DFT results

Calculations on ordered MgS0.5Te0.5 (space group P3m1, No. 156) with DFT (PBEsol) yield a theoretical density of 3.144 g/cc, an average nearest-neighbor distance ⟨dNN⟩ of 2.532 angstrom, an a of 4.278 angstrom, a c-axis lattice parameter of 6.939 angstrom and a mean bond length between the Mg site and its 4 nearest neighbours of 2.624 angstrom.

Calculations on Mg2SnPbS2Se2 (space group Cm) with hybrid DFT (HSE06) yield a theoretical density of 5.367 g/cc, an average nearest-neighbor distance ⟨dNN⟩ of 2.675 angstrom, an a of 13.86 angstrom, a lattice constant b of 3.962 angstrom, a c-axis lattice parameter of 6.781 angstrom and a ∠(a, c) of the conventional cell of 97.54 °.

Calculations on TiSnO4 (space group I41/amd, No. 141) with hybrid DFT (HSE06) yield a theoretical density of 5.320 g/cc, an average nearest-neighbor distance ⟨dNN⟩ of 1.834 angstrom, an a of 6.608 angstrom, a c-axis lattice parameter of 6.594 angstrom and a mean bond length between the Ti site and its 8 nearest neighbours of 2.588 angstrom.

Calculations on zincblende BeS (space group F-43m, No. 216) (under uniaxial strain of +1% in the [001] direction) with DFT (r2SCAN) yield a theoretical density of 2.348 g/cc, an average nearest-neighbor distance ⟨dNN⟩ of 2.113 angstrom, a shortest bond length from S to its first coordination sphere of 2.113 angstrom, a longest S–neighbour distance in the first coordination sphere of 2.113 angstrom and an average transverse strain of -0.276 %. Experiment gives unstrained BeS (ZnS type, F-43m) a density of 2.36 g/cm³.

Calculations on Hf2SSe2Te (space group P3m1, No. 156) with r2SCAN+D3(BJ) yield a theoretical density of 7.160 g/cc, an average nearest-neighbor distance ⟨dNN⟩ of 2.661 angstrom, an a of 3.771 angstrom, a c-axis lattice parameter of 12.70 angstrom and a mean bond length between the Hf site and its 6 nearest neighbours of 2.690 angstrom.

Calculations on In2B2P3Sb (space group R3m) with DFT (r2SCAN) yield a theoretical density of 4.794 g/cc, an average nearest-neighbor distance ⟨dNN⟩ of 2.187 angstrom, an a of 3.817 angstrom, a c-axis lattice parameter of 38.36 angstrom and a mean radius of the first coordination shell around the indium site of 2.467 angstrom.

Calculations on GeFBr (space group Pmn21, No. 31) with r2SCAN+rVV10 yield a theoretical density of 4.406 g/cc, an average nearest-neighbor distance ⟨dNN⟩ of 2.116 angstrom, an a of 3.872 angstrom, a lattice constant b of 7.883 angstrom, a c-axis lattice parameter of 4.236 angstrom and a mean radius of the first coordination shell around the fluorine site of 1.844 angstrom.

With DFT (PBEsol), we obtain for Co5PtCu6 (space group P-62m, No. 189) a theoretical density of 10.63 g/cc, an average nearest-neighbor distance ⟨dNN⟩ of 2.493 angstrom, an a of 4.334 angstrom, a c-axis lattice parameter of 8.367 angstrom, a mean nearest-neighbour (NN) distance of cobalt for a coordination number of 12 of 2.517 angstrom and a mean nearest-neighbour (NN) distance of platinum for a coordination number of 12 of 2.545 angstrom.

With DFT (r2SCAN), we obtain for LaNi3Ag2 (space group Cmmm, No. 65) a theoretical density of 8.781 g/cc, an average nearest-neighbor distance ⟨dNN⟩ of 2.569 angstrom, an a of 5.403 angstrom, a lattice constant b of 8.949 angstrom, a c-axis lattice parameter of 4.151 angstrom and a mean bond length between the Ag site and its 8 nearest neighbours of 2.667 angstrom.

Calculations on MnZnGe (space group I4/mmm, No. 139) with DFT (r2SCAN) yield a theoretical density of 7.252 g/cc, an average nearest-neighbor distance ⟨dNN⟩ of 2.529 angstrom and a mean nearest-neighbour (NN) distance of zinc for a coordination number of 9 of 2.668 angstrom.

With DFT (r2SCAN), we obtain for Na4Ca4As3P (space group P-43m, No. 215) a theoretical density of 2.593 g/cc, an average nearest-neighbor distance ⟨dNN⟩ of 2.961 angstrom, an a of 6.878 angstrom, a mean nearest-neighbour (NN) distance of phosphorus for a coordination number of 8 of 2.959 angstrom and a mean nearest-neighbour (NN) distance of arsenic for a coordination number of 8 of 2.985 angstrom.

With DFT (r2SCAN), we obtain for CsTaOBr3Cl (space group P1, No. 1) a theoretical density of 4.832 g/cc, an average nearest-neighbor distance ⟨dNN⟩ of 2.443 angstrom, an a of 3.965 angstrom, a lattice constant b of 6.950 angstrom, a c-axis lattice parameter of 8.446 angstrom and an average distance from Cl to the nearest atom of 2.381 angstrom.